{"compound": "c-BN with 10^18.55 cm⁻³ of Be incorporated during growth at 1700 °C and anion share 1", "method": "Our DFT code (r2SCAN)", "remark": "an upper limit", "log10 of the compensating charge per cm³": 12}
{"compound": "KBaScGe2O7", "space_group": "Cc", "method": "an optimally tuned hybrid (PBE-based)", "tuned share of exact exchange at short range [%]": 28.7, "spread of the Wannier function that it's tuned on [Å²]": 0.99}
{"compound": "RbNdO2", "space_group": "R-3m", "method": "hybrid DFT (HSE06)", "remark": "4f levels left out", "calculated band gap [eV]": 4.84}
{"compound": "CuAl2Te3Cl", "space_group": "Cm", "method": "HSE06+D3", "calculated band gap [eV]": 2.12}
{"compound": "FeSb2", "space_group": "Pnnm", "method": "DFT (r2SCAN)", "formation energy [eV/atom]": 0.07, "experimental value": "formation enthalpy -15.1 kJ/mol (298 K)"}
{"compound": "NbC on 2.2 nm HfO2 and 0.4 nm SiO2, cap plane with 1 Al, oxygen plane with 3 vacant, contact plane with 4 vacant, second plane with 2 N", "method": "Our DFT code (PBE)", "threshold voltage [V]": 0.486, "log10 of the gate leakage [A/cm²]": -4.91, "channel charge [10¹²/cm²]": 3.80, "effective work function [eV]": 4.68, "work of separation [J/m²]": 8.17}
{"compound": "Pb2ZnF6", "space_group": "P4_2/ncm", "method": "DFT (r2SCAN)", "volume [Å³/atom]": 14.1}
{"compound": "Rb2ScInO4", "space_group": "Pm", "method": "DFT (r2SCAN)", "calculated band gap [eV]": 3.53}
{"compound": "layer of sphalerite-structure BP 20 micrometres thick containing 5 × 10¹⁵ dopants per cubic centimetre", "method": "DFT-PBEsol", "energy above the binaries [meV per atom]": 0.0}
{"compound": "Tl3AsS4", "space_group": "Pnma", "system": "P_S", "method": "r2SCAN+rVV10, against HSE06's band edges", "defect's acceptor level, above the valence-band top [eV]": 1.08, "defect's deepest level, from the nearer band edge [eV]": 1.08}
{"compound": "CaHfS3", "space_group": "Pnma", "method": "r2SCAN+rVV10", "volume [Å³/atom]": 21.6}
{"compound": "Pb5Cr2V2O16", "space_group": "C2", "system": "non-spin-polarized", "method": "r2SCAN+rVV10", "formation energy [eV/atom]": -1.91}
{"compound": "HgCr2O7", "space_group": "C2", "method": "r2SCAN+rVV10", "formation energy [eV/atom]": -1.46}
{"compound": "La2Ga3", "space_group": "Cmcm", "method": "PBEsol, with faces that a learned potential relaxed and DFT didn't", "formation energy of a 5 nm particle, from slabs that a learned potential relaxed and DFT didn't [eV per atom]": -0.460}
{"compound": "gallium-doped 4H-SiC with a doping concentration of 10^18.05 cm⁻³, grown at 1400 °C and anion share 1", "method": "VASP (PBEsol with hybrid band edges)", "log10 of the holes per cm³": 15.07, "log10 of the compensating charge per cm³": 13.86, "log10 of the solubility per cm³": 17.80, "supersaturation [eV]": 0.155}
{"compound": "Ag on 3-plane ZnSe on GaAs(110)", "method": "Our DFT code (LDA)", "electron barrier [eV]": 1.26, "work of separation [J/m²]": 1.21}